1. (041)-oriented KCu5Si3 surface in Cmcm: PBEsol surface energy σ 1.04 J/m^2
2. MoTeSe in P63mc: the study of doping limits (r2SCAN+rVV10, against HSE06's band edges) n-type doping limit below the CBM -0.89 eV
3. Mg2Zn9GaSe12 in Pm: HSEsol mean atomic volume 23.2 Å³/atom
4. NaGdZn6Ni12O32 in Cm: r2SCAN+U theoretical VBM–CBM gap 1.10 eV
5. Sc3ZrAs4 in P4/mmm: r2SCAN formation energy -1.53 eV per atom
6. (310)-oriented BeGaSiN3 surface in Cc: r2SCAN surface energy σ 2.45 J/m^2
7. (121)-oriented La6Cu5Sb8 surface in P2221: r2SCAN surface energy σ 0.91 J/m^2
8. Ti2Mo2Mn in R-3m: r2SCAN site magnetic moment (max.) 2.46 μ_B, μ_0M_s 0.00 T, magnitude of the spin polarization at the Fermi level 0.00 %, ferromagnetic stabilization energy relative to the lowest competing magnetic order -7 meV per magnetic atom
9. Bi6WO12 in R-3: HSE06 theoretical VBM–CBM gap 3.34 eV
10. Ba2EuZn2 in Cmcm, (010) surface: r2SCAN Ead (intact N2, r2SCAN) -1.40 eV
11. Cs30CdGe32 in P2: HSEsol mean atomic volume 39.5 Å³/atom
12. SrZn15SeS15 in Pc: r2SCANh theoretical VBM–CBM gap 3.16 eV
13. RbZnHTe in P21/m, neutral Va_{Zn}: r2SCAN+rVV10 change in total cell magnetization due to one vacancy 0.00 μ_B
14. ScCu2As2 in P-3m1, slab: large: RPBE RPBE-calculated adsorption energy E_ads for CO -0.46 eV
15. Nd10SiO4(AsO4)9 in I-4: r2SCAN decomposition energy (negative if stable) 21 meV atom⁻¹, density of states at the Fermi level 0.06 per eV per atom
16. Sc2WSi2 in P4/mbm: r2SCAN formation energy -0.61 eV per atom
17. Ca4Pt3TiO12 in R-3: r2SCAN bulk modulus K 148 GPa
18. NbWO4 in P-1: r2SCAN magnetic moment 0.00 μB/atom
19. BiAuO2 in P-1: r2SCAN density 9.58 g/cc, cohesion energy 3.62 eV per atom
20. NaCe2Y5Th2N10 in P3m1: r2SCAN (remark: the magnetic order is undecided) site magnetic moment (max.) 0.18 μ_B, μ_0M_s 0.03 T, magnitude of the spin polarization at the Fermi level 9 %, ferromagnetic stabilization energy relative to the lowest competing magnetic order 0.0 meV per magnetic atom
21. (110)-oriented La4Ga6O15 surface in Ima2: r2SCAN (remark: perhaps lowered by a distortion) surface energy σ 1.35 J/m^2
22. (01-15)-oriented YFe3 surface in R-3m: r2SCAN WF 3.37 eV
23. TaMoC in P4/nmm: r2SCAN density 12.44 g/cc, decomposition energy (negative if stable) 3 meV atom⁻¹, cohesion energy 7.53 eV per atom, density of states at the Fermi level 0.56 per eV per atom
24. MnO(SO4) in C2/c: r2SCAN+U+rVV10 shear modulus G 56 GPa, modulus of elasticity 142 GPa